Simulation summary

Crystal & Symmetry & System & Functional & Remark & Result & expt. \\
\hline
hydroxylated monoclinic HfO2(-111), with 2.3 terminal OH and 2.3 bridging OH per nm² & - & C atom (bonded to 3 H, N and Hf) of intact adsorbed Hf(NEtMe)4, coverage 0.76 per nm² & HSE06 ΔSCF on r2SCAN+rVV10 geometries & not checked against measurements & C 1s core-level shift (CLS) vs. C bonded to 3 H and N in gas-phase TEMAH, averaged over 4 such atoms -0.80 eV & - \\
β-Si3N4(0001) with 6.0 NH2 and 6.0 NH per nm², after 4.0 exchanges per nm² of NH2 for F & - & one impact of a neutral 25 eV Ar atom, incident along the normal, on a line that passes 1.43 Å from F 0.2 Å below the top and 1.64 Å from H 0.8 Å below the top, slab at 0 K, at the moment of the greatest force on the projectile & RPBE on r2SCAN geometries & not checked against measurements; one trajectory, not a mean & system potential energy measured from that of the unperturbed target and the free projectile 12.11 eV & - \\
unsupported (110) slab of rutile GeO$_2$ (space group P42/mnm) containing 6 cation layers & - & (2×1) surface supercell, unpassivated, 2 N_O + 1 V_O per 36 Å², dopants in the subsurface (second) cation layer & one-shot HSE06 on r2SCAN+rVV10 orbitals and geometries & not checked against measurements & nitrogen doping energy ΔE for film + NH$_3$ → doped film + H$_2$O 2.028 eV per N & - \\
amorphous Ga-Zn mixed oxide with a molar Ga-to-Zn ratio of 1:2 & - & O atom (bonded to 1 Ga and 2 Zn; 3.10 Å from the defect) at interstitial H (charge -1; as H on metal; nearest metals Zn at 1.6 Å, Zn at 1.7 Å, Ga at 2.5 Å, Zn at 2.9 Å and Zn at 2.9 Å) & DFT (r2SCAN) & such values missed their lab check; a learned potential made the glass; usually not the lowest form at this charge; includes a lasting rearrangement of the glass & C_Q (e²qQ/h) of ¹⁷O 5.35 MHz; electric field gradient asymmetry parameter 0.88 & - \\
gaseous ReCl & - & name: rhenium monochloride & G0W0@ωB97X-D3(BJ)//ωB97X-D3(BJ) & not checked against measurements; a ground state's spin is unsure & binding energy of the occupied level numbered 1 from the HOMO, degenerate sets counted once 7.2 eV; binding energy of the occupied level numbered 2 from the HOMO, degenerate sets counted once 9.4 eV; binding energy of the occupied level numbered 3 from the HOMO, degenerate sets counted once 9.4 eV; binding energy of the occupied level numbered 4 from the HOMO, degenerate sets counted once 10.0 eV; binding energy of the occupied level numbered 5 from the HOMO, degenerate sets counted once 12.0 eV; binding energy of the occupied level numbered 6 from the HOMO, degenerate sets counted once 12.8 eV & - \\
Fe & Im-3m & in tension along [110], other stresses relaxed & DFT-PBEsol & past the first instability in PBEsol & transverse strain ε$_⊥$ orthogonal to [001] and the load under an applied tensile strain of 30% 1.5 %; transverse strain ε$_⊥$ orthogonal to [001] and the load under an applied tensile strain of 32.5% 1.7 %; transverse strain ε$_⊥$ orthogonal to [001] and the load under an applied tensile strain of 35% 1.8 %; transverse strain ε$_⊥$ orthogonal to [001] and the load under an applied tensile strain of 37.5% 2.0 %; transverse strain ε$_⊥$ orthogonal to [001] and the load under an applied tensile strain of 40% 2.1 % & - \\
substitutional C on an O site with added H near the amorphous HfO$_2$/amorphous InGa$_3$Zn$_2$O$_8$ interface & - & 6.8 Å deep in a-InGa$_3$Zn$_2$O$_8$, measured from interface 2 & HISS & one site in one model; includes a wider rearrangement of the stack; not checked against measurements & energy released on binding a free H atom, with the defect in charge state +2 both before and after 1.69 eV; energy released on binding a free H atom, with the defect in charge state +1 both before and after 4.40 eV; energy released on binding a free H atom, with the defect in charge state 0 both before and after 3.39 eV; energy released on binding a free H atom, with the defect in charge state -1 both before and after 4.23 eV; dissociation energy for release of a free H atom, E$_F$ = E$_{CBM}$ of a-InGa$_3$Zn$_2$O$_8$ 3.67 eV & - \\
w-Al$_{0.67}$Sc$_{0.33}$N(0001) capacitor (Mo(110) electrodes, shorted, V = 0) & - & 8 cation planes thick, ordered alloy with zigzag chains of the rarer cation, bcc Mo strained to fit the film, abrupt single-domain model, with Al in place of all the outermost cations at its top interface, polarized away from the top interface, planes counted from the interface that the polarization points away from & r2SCAN+rVV10 & not checked against measurements & average Bader charge of the cations in cation plane 1 2.37 e; average Bader charge of the cations in cation plane 2 2.23 e; average Bader charge of the cations in cation plane 3 2.22 e; average Bader charge of the cations in cation plane 4 2.22 e; average Bader charge of the cations in cation plane 5 2.22 e; average Bader charge of the cations in cation plane 6 2.22 e & - \\
tantalum & Im$\bar{3}$m, #229 & Ni on Ta's site at the ⟨100⟩ edge dislocation, slip vector ⟨100⟩ on (011), line sense along ⟨011⟩, one defect per 9.3 Å of dislocation length & DFT-PBEsol & - & nearest-neighbor distance of Ni at the dislocation core 2.51 angstrom; Loewdin partial charge of the nickel atom at the dislocation core 0.51 e; distance of the lowest-energy site from the dislocation core centre 1.4 angstrom; percentage excess in Voronoi volume at its preferred site in the pristine core -9.6 % & - \\
Ir(CH2CHCHCH2)Cp adsorbed on Ir(111) precovered with 5.6 CO per nm² & - & slab cell with a surface area of 1.61 nm² & rev-vdW-DF2 & this method missed its lab check on clean surfaces & formation energy (against Ir(CH2CHCHCH2)Cp(g)) -1.03 eV; coverage-induced change in adsorption energy from the clean surface (positive if weaker) -0.01 eV & - \\
alpha-molybdenum monoboride & - & - & DFT (r2SCAN) & - & unit-cell parameter a 3.1157 angstrom; cell length c 16.9592 angstrom & a = 3.103, c = 16.95 Å (B_g (MoB type)) \\
theta-alumina & - & gallium–hydrogen complex (Ga$_{\mathrm{Al}}$–H$_{\mathrm{i}}$), charge 0, spin 1/2, on the Al site with 4 O at a mean 1.77 Å, about C1 symmetry, nucleus: O with 2 Al at 1.75 to 1.82 Å and 1 Ga at 1.83 Å, 2.52 Å from the atom with the most spin & hybrid DFT (HSE06) & this charge is never the stable one & principal component of A(¹⁷O) with the smallest absolute value -32.2 MHz; principal component of A(¹⁷O) with the second-largest magnitude -32.3 MHz; ¹⁷O principal hyperfine coupling constant (largest in magnitude) -56.5 MHz; core contribution to the ¹⁷O Fermi contact term 5.85 MHz & - \\
bare Mo(110) surface & - & C atom (bonded to H and C, and to 3 Mo of the surface; one of 2 alike) of intact adsorbed C2H2, areal coverage of 0.89 per square nanometer & r2SCAN ΔSCF on r2SCAN+rVV10 geometries & not checked against measurements & vacuum-referenced C 1s binding-energy shift ΔE$_b$ (adsorbate-free work function φ added) from C attached to H and C in gaseous C$_2$H$_2$ -3.19 eV; initial-state part of the C 1s shift (relative to C bonded to H and C in gaseous C2H2, after adding the adsorbate-free surface's work function) 1.11 eV; final-state (screening) part of the C 1s shift (relative to C bonded to H and C in gaseous C2H2, after adding the adsorbate-free surface's work function) -4.30 eV & - \\
bilayer of a-HfO$_2$ on top of a-SiO$_2$ & - & Hf atom (bonded to 7 O at 2.04 to 2.33 Å; 3.3 Å from the defect's centre; 0.2 Å into the amorphous HfO2 from the interface) at interstitial O (charge 0; 2.2 Å into the amorphous SiO2 from the interface) in a stack & hybrid DFT (HSE06) & one small model of the interface & IAO-derived net atomic charge q(Hf) in the ground state 1.63 e & - \\
IrSi(011) slab with one Pd atom substituted at the Ir site 0.6 Å below its Si-terminated surface & - & unit cell with b < a < c & RPBE on rescaled rev-vdW-DF2 geometries & the same calculation in rev-vdW-DF2 missed its lab check on pure metals & substitution energy of Pd for Ir relative to bulk Pd and bulk Ir -0.20 eV; ΔE$_{seg}$ (this site minus the equivalent site at 3.5 Å depth) -0.12 eV & - \\
O-vacancy defect with NH added, near the a-Al$_2$O$_3$/a-InGaZnO$_4$ heterointerface & - & 1.5 Å deep in a-InGaZnO$_4$, measured from interface 1 & DFT (r2SCAN) & one site in one model; a nearby site is lower; a lower state of another sort isn't counted; a lower structure may be missing; the passivant doesn't stay bonded at the defect; includes a wider rearrangement of the stack; an unsure charge correction; not checked against measurements & passivation reaction energy (exothermic negative), chemical potentials from N$_2$ and H$_2$ molecules, Fermi level at midgap of amorphous InGaZnO$_4$ 0.17 eV; passivation reaction energy (negative if exothermic) from NH$_3$, releasing H$_2$, Fermi level at mid-gap of amorphous InGaZnO$_4$ 1.16 eV & - \\
gallium nitride & P6$_3$mc, #186 & cleavage through a sheet of interstitial H in the (10-10) plane, wurtzite-type, 1 H per 2 planar primitive cells (3.02 at./nm²), electrically neutral cell, fracture through the 1.84 Å gap between atomic planes, Ga and N in the outermost layer of each face & r2SCAN+rVV10 on r2SCAN geometries & not checked against measurements & change in the work of rigid separation from the pure host value, per hydrogen atom -3.38 eV; ideal cleavage strength (rigid separation, estimated at the opening where the r2SCAN stress peaks) 28.8 GPa; relative change in peak traction compared with the pure crystal, estimated at the r2SCAN peak opening -25.3 % & - \\
silicon & Fd$\bar{3}$m, #227 & Ir on Si's site at the perfect screw dislocation, Burgers vector 1/2⟨110⟩, line along ⟨110⟩, core structure: glide set, reconstructed with a double period, one defect per 15.4 Å of line & DFT (r2SCAN) & - & distance between Ir and its closest neighboring atom at the core, charge -1 2.26 angstrom; Loewdin partial charge of the iridium atom at the dislocation core, for overall defect charge -1 0.16 e; lowest-energy site to core center distance (q = -1) 0.8 angstrom; excess Voronoi cell volume in the defect-free core at its preferred segregation site (charge state -1) 4.5 % & - \\
IGZO & P2/m, #10 & oxygen–oxygen complex (O$_{\mathrm{i}}$–O$_{\mathrm{i}}$), cation-ordered structure, total magnetic moment 0 μB for q = 0 and 1 μB for q = -1, metastable configuration at q = 0 & hybrid DFT (HSE06) & a lower electronic state was found; it has rearranged away from the named sites; one charge is never the lowest (negative U); the pair isn't bound at some charges; such values missed their lab check & lattice relaxation energy in charge state 0, starting from the relaxed structure of charge state -1 2.60 eV & - \\
aqueous cleavage of the Si-O bond of Si(OSi(OH)3)F2-OSi(OH)3 (a cluster model of SiO2) by water (helped by H3PO4) & - & plus 3 explicit H2O, etchant conc. 1 M, proceeding associatively & ωB97M-V/SMD//B3LYP-D4 & this method missed its lab check & gas-phase electronic energy component of the Gibbs free energy of activation at 25 °C -27.5 kJ mol⁻¹; solvation contribution to the Gibbs free energy of activation (implicit solvent, 25 °C) 5.2 kJ mol⁻¹; vibrational zero-point term in the activation Gibbs energy at T = 25 °C 7.3 kJ mol⁻¹; finite-temperature enthalpy correction to the Gibbs free energy barrier (without ZPVE) at 25 °C -7.1 kJ mol⁻¹; −TΔ‡S (25 °C) 74.6 kJ mol⁻¹ & - \\
galena (lead sulfide) & - & manganese-for-lead substitution & r2SCAN+rVV10 & - & unpaired electron count at charge 0 5; local magnetic moment on the Mn atom in charge state 0, within its PAW sphere 4.42 Bohr magnetons & - \\
amorphous phase of Si$_2$N$_2$O & - & reaction Si-O + CH3OH → Si-OCH3 + H-O of one molecule with one Si-O bond, for one representative 1.64 Å Si–O bond, attacked Si coordinated by 1 O and 3 N, leaving O by 2 Si, Si–O–Si angle 128° & rev-vdW-DF2 on r2SCAN+rVV10 geometries & not checked against measurements; a learned potential made the glass; other bonds change too & energy of the pre-reaction complex relative to the gas-phase molecule and the bare glass 0.65 eV & - \\
amorphous In-Zn mixed oxide with a molar In-to-Zn ratio of 1:1 & - & O atom (bonded to 3 In and 1 Zn; 2.92 Å from the defect) at an O vacancy holding two H (charge +2; as one H on metal and a hydroxyl; the missing O was bonded to 2 In and 2 Zn; nearest metals Zn at 1.9 Å, In at 2.1 Å, Zn at 2.6 Å, In at 3.0 Å and In at 3.6 Å) & DFT (r2SCAN) & such values missed their lab check; a learned potential made the glass & C_Q (e²qQ/h) of ¹⁷O -3.47 MHz; electric field gradient asymmetry parameter 0.51 & - \\
copper dialuminide & I4/mcm, #140 & randomly placed Nb atoms on Al sites, concentration 4% on the aluminum sublattice, 2.9 per 100 sites overall & DFT-PBEsol & many defects may have changed form on relaxing & typical Nb–Nb NN distance 5.13 angstrom; typical separation of Nb from its nearest Cu neighbour 2.72 angstrom; typical separation of Nb from its nearest Al neighbour 2.67 angstrom; typical Cu–Cu NN distance 2.40 angstrom; typical separation of Cu from its nearest Al neighbour 2.51 angstrom; typical Al–Al NN distance 2.71 angstrom & - \\
gaseous C2F6Te2 (SMILES FC(F)(F)[Te][Te]C(F)(F)F) & - & from the crystal with space group P21/c, Z = 4 per primitive cell & rev-vdW-DF2 & - & molecular dipole moment 2.16 D; harmonic frequency of the softest vibrational mode 20 cm^-1; mean Te-Te bond length 2.686 Å; mean Te-C bond length 2.217 angstrom & - \\
elementary step CH$_2$C(CH)N* → CHC(CH)N* + H* at the Co/Si-terminated (110) surface of CoSi$_2$ & - & - & harmonic transition-state theory on r2SCAN+rVV10//rev-vdW-DF2 & the same calculation in rev-vdW-DF2 missed its lab check on barriers & log10 of the forward rate coefficient in s⁻¹ at 200 °C 7.3; log10 of the forward rate coefficient in s⁻¹ at 300 °C 8.4; log10 of the forward rate coefficient in s⁻¹ at 400 °C 9.1; log10 k$_b$ (s⁻¹ per site, unit coverages) at 300 °C 9.8 & - \\
monoclinic zirconia & P2$_1$/c, #14 & aluminum–carbon complex (Al$_{\mathrm{Zr}}$–C$_{\mathrm{O}}$), net charge +1, at the O lattice position having 3 Zr atoms 2.05 to 2.16 Å away & DFT (r2SCAN) & - & ⟨q$_{Bader}$⟩ over 2 O atoms at 3.1 Å from the defect centre -1.31 e; net atomic charge from Bader analysis for one Zr atom 3.3 Å from the center of the defect 2.62 e; ⟨q$_{Bader}$⟩ over 2 O atoms at 3.4 Å from the defect centre -1.33 e; net atomic charge from Bader analysis for one O atom 3.5 Å from the center of the defect -1.38 e; ⟨q$_{Bader}$⟩ over 2 Zr atoms at 3.7 Å from the defect centre 2.67 e; net atomic charge from Bader analysis for one O atom 4.3 Å from the center of the defect -1.31 e & - \\
amorphous In-Zn oxide (In:Zn = 1:5) & - & metal atom (of those within 4 Å) whose 1s level changes most at an O vacancy (charge +2) & LAK on r2SCAN geometries & such values missed their lab check; a learned potential made the glass; some sites aren't minima in HSE06; some sites include a lasting rearrangement of the glass & mean absolute ⁶⁷Zn quadrupolar coupling constant C_Q over 24 sites where that atom is Zn 44.7 MHz; minimum magnitude of the ⁶⁷Zn quadrupolar coupling constant C_Q over 24 sites where that atom is Zn 12.2 MHz; ⁶⁷Zn NMR quadrupolar coupling magnitude abs(C_Q), highest of 24 Zn sites 59.7 MHz; 1σ scatter of absolute ⁶⁷Zn C_Q values over 24 sites occupied by Zn 14.7 MHz; magnitude of the ⁶⁷Zn quadrupole coupling constant C_Q (e²qQ/h), mean of 16 sites bonded to 3 O 53.6 MHz; magnitude of the ⁶⁷Zn quadrupole coupling constant C_Q (e²qQ/h), mean of 8 sites bonded to 4 O 27.1 MHz & - \\
the reaction N2H4* → NH2NH* + H* on Rh(111) precovered with 1.3 hfac per nm² & - & 1.57 nm² cell, hfac: hexafluoroacetylacetonate & optB88-vdW//rev-vdW-DF2 & the same calculation in rev-vdW-DF2 missed its lab check on clean surfaces' barriers; any barrier to entering the layer is left out & apparent activation energy relative to the gas-phase reactant -1.05 eV & - \\
monolayer α-In$_2$Se$_3$-type AlInSe$_3$ whose planes run Se, Al, Se, In, Se from the bottom & - & reversed form, fourfold metal above, in the cell of the polar form with fourfold metal below & DFT (r2SCAN) & not checked against measurements & VB edge position relative to E$_{vac}$ on the upper side -5.463 eV; E$_{CBM}$ w.r.t. the vacuum above the top surface -3.714 eV & - \\
H interstitial in amorphous In-Ga-Zn-O (In:Ga:Zn = 3:1:1) & - & - & HSE06 (relaxed in HSE06) + transition-state theory with r2SCAN prefactors & a learned potential made the glass; the activation energy is too high, to judge by measurements & SD over samples of the activation energy for defect diffusion (charge +1, 100–400 °C) 0.11 eV & - \\
(001)-stacked superlattice of perovskite-structured BaTiO$_3$ and BaSnO$_3$ & - & 3 and 1 cation planes in turn, stress-free, space group Amm2, pseudocubic axes a ≤ b, single domain at 0 K and fixed strain & DFT-PBEsol & the same calculation in r2SCAN+rVV10 missed its lab check; the cell is polar, so this may be a frozen ferroelectric's response & cross-plane relative permittivity ε$_r$ between applied fields of ±1 MV/cm 53.1; out-of-plane polarisation induced by a field of 1 MV/cm 4.61 μC/cm²; stored energy density ∫E dP from 0 to 1 MV/cm normal to the layers 2.29 J/cm³ & - \\